Computed values

## strontium platinum palladium oxide (SrPtPdO6) (P312), (11-20)-oriented surface, 10.4-Å-thick slab
mBEEF results
vacuum work function: 6.75 eV

## Ti-Pt-Pd compound TiPtPd (Pnma), neutral titanium antisite on the palladium site, supercell of 24 atoms
DFT (r2SCAN) results
average displacement of first-nearest-neighbor atoms away from the defect site: 0.008 Å
greatest distance moved by any host atom: 0.242 Å

## hafnium tantalum carbide (Hf3Ta4C7) (R-3m)
r²SCAN+SOC results
N(E) within ~0.4 eV of E_F: 0.234 states/eV per atom

## H4CrO2Cl2 (C2/m), sulfur on the oxygen site, 1-in-6 replacement
DFT-PBEsol results
remark: not the ground state
total magnetic moment per cell: 12 μB
highest spin magnetic moment among all atomic sites: 3.195 μB

## Hf2GaC (R-3m), (11-20) surface, 4.9 Å film
rev-vdW-DF2 results
N(E) within ~0.2 eV of E_F: 0.712 states/eV per atom

## strontium lanthanum platinum arsenide (SrLaPt2As2) (P-3m1)
BEEF-vdW results
computed VBM–CBM gap: 0.00 eV

## Ni3Cu7 (C2/m)
DFT-PBEsol results
compression modulus: 188 GPa

## Ag-Sn compound AgSn2 (I4/mmm), neutral tin antisite on the silver site, supercell of 27 atoms
DFT (r2SCAN) results
average displacement of first-nearest-neighbor atoms away from the defect site: 0.085 Å
greatest distance moved by any host atom: 0.325 Å

## cadmium zinc telluride (CdZn5Te6) (Cm)
DFT-PBEsol results
volume per atom: 28.9 A^3/atom

## 2Ha-TaSe2, iodine on the selenium site, 1-in-16 replacement
OFR2 results
remark: doubtful: the cells may differ in a second way, such as a distortion that only some of them made, so their differences needn't come from the stated change
N(E) within ~0.4 eV of E_F: 0.522 states/eV per atom

## barium zinc oxide (BaZnO2) (Cmcm), neutral oxygen vacancy (site 2 of 2), supercell of 32 atoms
hybrid DFT (HSE06) results
computed largest gap near E_F: 2.712 eV
computed gap between the highest occupied and lowest unoccupied levels: 2.712 eV

## Mg-Y-Ag compound Mg8YAg4 (C2/m), cadmium on the magnesium site (12-fold site), 1-in-16 replacement
r²SCAN+rVV10 results
N(E) within ~0.4 eV of E_F: 0.456 states/eV per atom

## SrSiV2O8 (P-3)
LDA+U results
computed direct band gap: 3.509 eV

## silver gallium telluride (AgGaTe2) (P2_1/c)
HSE12 results
computed VBM–CBM gap: 1.58 eV
experiment: AgGaTe2 (chalcopyrite, I-42d): band gap 1.32 eV (300 K)

## niobium boride (Nb3B2) (P4/mbm), scandium on the niobium site (6-fold site), 1-in-18 replacement
r²SCAN+SOC results
energy of substitution: 1.12 eV

## molybdenum chromium carbide (MoCrC) (P3m1)
DFT-PBEsol results
C13: 183.8 GPa
C33: 476.9 GPa
C44: 128.3 GPa
ν_VRH: 0.269
v_L (polycrystal): 7.699 km s⁻¹
shear sound speed (polycrystalline): 4.326 km s⁻¹

## indium tin oxide (In2SnO5) (Cmcm), gallium on the indium site, 1-in-8 replacement
hybrid DFT (HSE06) results
energy of substitution: -0.47 eV

## Bi2Si3O9 (P6_3/m)
hybrid DFT (HSE06) results
computed largest gap near E_F: 5.259 eV
computed gap between the highest occupied and lowest unoccupied levels: 5.259 eV

## CuSr2O2ClBr (I4mm), (100)-oriented surface, 7.9-Å-thick slab
DFT (r2SCAN) results
vacuum work function: 5.21 eV

## Nb-Ir-Co compound NbIrCo (P6_3/mmc), (11-20)-oriented surface, 8.4-Å-thick slab
DFT (r2SCAN) results
N(E) within ~0.2 eV of E_F: 0.830 states/eV per atom

## Lu2Si2O7 (C2/m), Ba substituting for Lu, 1 in 6
DFT-PBEsol results
energy of substitution: 4.28 eV

## Ni-Cu-Al compound NiCu5Al2 (P4/mmm), neutral aluminum antisite on the copper site (next to 4 Al, 6 Cu and 2 Ni), supercell of 32 atoms
DFT (r2SCAN) results
N(E) within ~0.4 eV of E_F: 0.323 states/eV per atom

## Ga2AlPAs2 (P3m1), neutral Al vacancy (next to 1 As and 3 P), 48-atom cell, from the pure elements
hybrid DFT (HSE06) results
remark: doubtful: it includes the strain energy of another functional's geometry
energy of formation: 5.26 eV

## Ta-Co-In compound TaCo2In (Fm-3m)
DFT (LDA) results
N(E) within ~0.4 eV of E_F: 0.778 states/eV per atom
near-E_F spin polarization: -13.07 %
highest spin magnetic moment among all atomic sites: 0.813 μB